First-principles data

According to Meep, on r2SCAN, rhombohedral Dy₃Mg₈ in No. 166 has a wire-grid polarizer extinction ratio at 193 nm of 3.0 dB and a wire-grid polarizer transmittance at 193 nm of 25 %.
At the Meep, on r2SCAN level, tetragonal TiNi₆Si in No. 123 shows a wire-grid polarizer extinction ratio at 193 nm of 16.8 dB and a wire-grid polarizer transmittance at 193 nm of 28 %.
According to Meep, on r2SCAN with the gap of HSE06, rhombohedral Ga₃AlO₆ in No. 148 has a wire-grid polarizer extinction ratio at 193 nm of 5.2 dB and a wire-grid polarizer transmittance at 193 nm of 71 %.
According to Meep, on r2SCAN+U with the gap of HSE06, Cu6ScO8 in Fm-3m has a wire-grid polarizer extinction ratio at 193 nm of 13.3 dB and a wire-grid polarizer transmittance at 193 nm of 44 %.
At the Meep, on r2SCAN+D4 level, gray As in R-3m shows a wire-grid polarizer extinction ratio at 193 nm of 14.3 dB and a wire-grid polarizer transmittance at 193 nm of 34 %.
According to Meep, on r2SCAN, La4Cu2F in I4/mmm has a wire-grid polarizer extinction ratio at 193 nm of 5.4 dB and a wire-grid polarizer transmittance at 193 nm of 20 %.
At the Meep, on r2SCAN with the gap of HSE06 level, GeAs4S7 in P-3m1 shows a wire-grid polarizer extinction ratio at 193 nm of 9.8 dB and a wire-grid polarizer transmittance at 193 nm of 26 %.
At the Meep, on r2SCAN level, hexagonal LaAuCd in No. 189 shows a wire-grid polarizer extinction ratio at 193 nm of 13.8 dB and a wire-grid polarizer transmittance at 193 nm of 25 %.
At the Meep, on r2SCAN level, Nb₇Fe₆ mu phase shows a wire-grid polarizer extinction ratio at 193 nm of 15.4 dB and a wire-grid polarizer transmittance at 193 nm of 33 %.
At the Meep, on r2SCAN level, monoclinic Sc₂CuAl₂ in No. 12 shows a wire-grid polarizer extinction ratio at 193 nm of 15.7 dB and a wire-grid polarizer transmittance at 193 nm of 33 %.
According to Meep, on r2SCAN+rVV10, trigonal Sn₃Te₂Se in No. 164 has a wire-grid polarizer extinction ratio at 193 nm of 14.0 dB and a wire-grid polarizer transmittance at 193 nm of 25 %.
According to Meep, on r2SCAN+rVV10 with the gap of HSE06, half-Heusler ScNiSb has a wire-grid polarizer extinction ratio at 193 nm of 18.8 dB and a wire-grid polarizer transmittance at 193 nm of 31 %.